Computed values

When a potassium substitutional on cesium in monoclinic cesium hydrogen sulfate (substituted fraction x = 1/4) is calculated with HSE06@PBE, the theoretical largest energy gap near the Fermi level is 7.511 eV and the theoretical energy gap between occupied and unoccupied states is 7.511 eV.